Computed values

Pt2Pd7 in P-62m by GGA-PBEsol => bulk elastic modulus 217 GPa
ScTi5N6 in C2/m, S substituting for N (site 2 of 2), 1 in 24 by HSEsol => density of electronic states g(E) within roughly 0.4 eV on either side of the Fermi level 0.293 states/eV per atom
rocksaline MgMoN2, palladium dopant on a magnesium site, substituted fraction x = 1/8 by HSE (remark: doubtful: it includes the strain energy of another functional's geometry) => substitutional energy 5.60 eV
CaNi2Ga2 in I4/mmm, neutral Ca vacancy, 25-atom cell, from the pure elements by HSE (remark: doubtful: it includes the strain energy of another functional's geometry) => E_form 3.30 eV
rhombohedral vanadium tantalum niobium carbide (VTa3NbC5) in R3m, molybdenum dopant on a tantalum site (site 3 of 3), doped with 16.7% molybdenum by r²SCAN => cell parameter a 3.119 angstrom, unit-cell parameter c 37.94 angstrom, ⟨d⟩ from the doped site to its 6 NNs 2.207 angstrom, volume change per atom -0.692 %
tetragonal titanium gallium carbide (Ti6Ga2C) in P4/mmm by HSE => density of electronic states g(E) within roughly 0.4 eV on either side of the Fermi level 0.666 states/eV per atom
CsCdAs in P4/nmm, (100) surface, 9.2 Å film by r²SCAN => surface energy γ 0.37 J/m²
tetragonal WFe5Al4 intermetallic in P4/mmm, (101) surface, 8.5 Å thick film by GGA-PBEsol => work function φ 4.24 eV
NbWMo2Si8 in I4/mmm, neutral Si vacancy (next to 1 Mo, 2 Nb, 5 Si and 2 W), 24-atom cell by SCAN => density of electronic states g(E) within roughly 0.4 eV on either side of the Fermi level 0.379 states/eV per atom
monoclinic strontium silver bismuth selenide (SrAgBiSe3) in P2_1/m by r2SCAN+D3(BJ) => electron effective mass 0.28 m₀
orthorhombic PtSi in Pnma by HSE => density of electronic states g(E) within roughly 0.4 eV on either side of the Fermi level 0.188 states/eV per atom
monoclinic V4Rh intermetallic in C2/m by r²SCAN => atomic volume 13.2 Å³/atom